r2SCAN gives Tl<sub>2</sub>Fe<sub>3</sub>S<sub>4</sub> (space group Ibam, no. 72) a n(Tl 6s) per atom summed over filled states of 1.9, a VBM-referenced center of mass of the occupied Tl 6s partial DOS of -5.28 eV, a n(Tl 6p) per atom summed over filled states of 0.9, a n(Fe 3d) per atom summed over filled states of 6.4, a VBM-referenced center of mass of the occupied Fe 3d partial DOS of -3.28 eV and a n(S 3p) per atom summed over filled states of 4.8.

r2SCAN gives CaPtAuGe2 (space group P4/nmm) a n(Ge 4p) per atom summed over filled states of 3.1 and a band center ε_4p − E<sub>F</sub> of occupied Ge states of -3.61 eV.

r2SCAN gives Sr<sub>2</sub>Ca<sub>3</sub>Si<sub>7</sub> (space group P-62m, no. 189) a modulus of rigidity of 40.3 GPa, a Young's modulus of elasticity of 98.6 GPa, a Poisson's ratio of 0.22, a density of 2.91 g/cm3, a modulus of hydrostatic compression of 59.1 GPa and a universal anisotropy index (5G_V/G<sub>R</sub> + K<sub>V</sub>/K<sub>R</sub> − 6) of 0.04.

r2SCAN+rVV10 predicts that TeSe (space group Cmcm, no. 63) has a hyperbolic spectral bandwidth Δ(ħω) of 0.21 eV and a mean imaginary part of the interband dielectric function from 800 to 2500 nm of 70.

r2SCAN+rVV10 predicts that Sr<sub>2</sub>In<sub>2</sub>Bi<sub>3</sub> (space group C2/m, no. 12) has a PDOS(E<sub>F</sub>) of strontium 4d orbitals per eV per atom of Sr of 0.11, a PDOS(E<sub>F</sub>) of indium 5s orbitals per eV per atom of In of 0.11, a PDOS(E<sub>F</sub>) of indium 5p orbitals per eV per atom of In of 0.095, a PDOS(E<sub>F</sub>) of bismuth 6s orbitals per eV per atom of Bi of 0.019 and a PDOS(E<sub>F</sub>) of bismuth 6p orbitals per eV per atom of Bi of 0.19.

HSE06 gives NaTlSnF<sub>6</sub> (space group P312, no. 149) a calculated band gap E<sub>g</sub> of 5.51 eV.

r2SCAN gives BaRh2GaSn (space group I4mm) an average Bader volume per Ba atom of 26.3 Å^3, an average Bader volume per Rh atom of 22.0 Å^3, an average Bader volume per Ga atom of 18.3 Å^3 and an average Bader volume per Sn atom of 24.9 Å^3.

HSE06 gives MgV<sub>4</sub>O<sub>8</sub> (space group Pm, no. 6) a calculated lowest direct bandgap of 1.72 eV.

r2SCAN predicts that Ca2PdO3 (space group Immm) has a hole eff. mass (b direction) of 0.60 mₑ and a hole eff. mass (a direction) of 4.2 mₑ.

r2SCAN predicts that KCu<sub>2</sub>Se<sub>2</sub> (space group I4/mmm, no. 139) has an electronic density of states at the Fermi level N(E<sub>F</sub>) of 0.52 per eV per atom.

HSE06 gives BaDy<sub>2</sub>NiO<sub>5</sub> (space group Immm, no. 71) (remark: 4f levels left out) a calculated lowest direct bandgap of 3.85 eV.

r2SCAN predicts that Cu<sub>4</sub>Au (space group I4/m, no. 87) has a product of resistivity and electron mean free path along the least favourable axis of 8.82 ×10⁻¹⁶ Ω m².